Computed values

Calculations on the reaction chain-C6* → CCCCC* + C* on Al/Ir-terminated IrAl(110) (chain-C6: a chain of bare carbon atoms) with harmonic transition-state theory on RPBE//rev-vdW-DF2 yield a log10 kf(200 °C) in s⁻¹ of -8.3, a log10 kf(300 °C) in s⁻¹ of -4.6, a log10 kf(400 °C) in s⁻¹ of -2.1 and a log10 kb (s⁻¹ per site, unit coverages) at 300 °C of 3.4.